DFT results

We ran DFT-HSE06 on a near-interface Si dangling bond (two Si neighbors and one O neighbor) in the HfO2/nitrided SiO2 gate stack on Si(001) (0.4 Å into the Si from interface 1, the upper (001) face of Si against SiO2) (remark: one site in one model; shallow levels aren't counted) and found that its stable charge state q for EF = EV (Si) is 1 e and its stable charge q with the Fermi energy at the bottom of the Si conduction band is -1 e.
We ran DFT-HSE06 on a Si dangling bond (backed by three Si, a centre of the Pb family) near the interface of model 2 of the SiO2/Si(110) interface (1.2 Å into the Si from interface 1) (remark: one site in one model; shallow levels aren't counted) and found that its stable charge state q for EF = EV (Si) is 1 e and its stable charge q with the Fermi energy at the bottom of the Si conduction band is -1 e.
We ran DFT-HSE06 on an N vacancy near the interface of Si4O5N2 on Si(001) (1.0 Å into the amorphous Si4O5N2 from interface 2, at a site bonded to 3 Si) (remark: one site in one model; shallow levels aren't counted; the defect moves or rebonds away from this site) and found that its stable charge state q for EF = EV (Si) is 1 e and its stable charge q with the Fermi energy at the bottom of the Si conduction band is 0.00 e.
We ran HISS on a threefold-coordinated Si atom (Si_3≡Si•) near the interface of Hf0.5Zr0.5O2/SiO2 on Si(001) (0.6 Å into the Si from interface 1, the upper (001) face of Si against SiO2) (remark: one site in one model; shallow levels aren't counted) and found that its stable charge state q for EF = EV (Si) is 1 e and its stable charge q with the Fermi energy at the bottom of the Si conduction band is -1 e.
When interstitial H near the interface of ZrO2/SiO2 on Si(001) (1.7 Å into the amorphous SiO2 from interface 1, the upper (001) face of Si against SiO2, bonded to 1 O at charge +1, bonded to 1 Si at charge -1) is calculated with HISS (remark: one site in one model; shallow levels aren't counted; probably a metastable form; its depth differs with its charge), the stable charge state q for EF = EV (Si) is 1 e and the stable charge q with the Fermi energy at the bottom of the Si conduction band is -1 e.
When an N DB with two Si back bonds near the Si3N4/(001) Si interface (0.4 Å into the amorphous Si3N4 from interface 1) is calculated with DFT-HSE06 (remark: one site in one model; shallow levels aren't counted; the defect moves or rebonds away from this site), the stable charge state q for EF = EV (Si) is 1 e and the stable charge q with the Fermi energy at the bottom of the Si conduction band is -1 e.
We ran DFT-r2SCAN on interstitial H near the Si(001)/HfO2 interface (3.7 Å into the Si from interface 1, the upper (001) face of Si against HfO2, bonded to 2 Si at charge +1, bonded to 1 Si at charge -1) (remark: one site in one model; shallow levels aren't counted; its depth differs with its charge) and found that its stable charge state q for EF = EV (Si) is 1 e and its stable charge q with the Fermi energy at the bottom of the Si conduction band is -1 e.
We ran TASK on interstitial H near the Si(001)/Al2O3 interface (6.4 Å into the amorphous Al2O3 from interface 2, the lower (001) face of Si against Al2O3, bonded to 1 O at charge +1, bonded to 2 Al at charge -1) (remark: one site in one model; shallow levels aren't counted) and found that its stable charge state q for EF = EV (Si) is 1 e and its stable charge q with the Fermi energy at the bottom of the Si conduction band is -1 e.
When an N DB with two Si back bonds near the Si2N2O/(001) Si interface (0.4 Å into the amorphous Si2N2O from interface 1) is calculated with HISS (remark: one site in one model; shallow levels aren't counted; the defect moves or rebonds away from this site), the stable charge state q for EF = EV (Si) is 1 e and the stable charge q with the Fermi energy at the bottom of the Si conduction band is 0.00 e.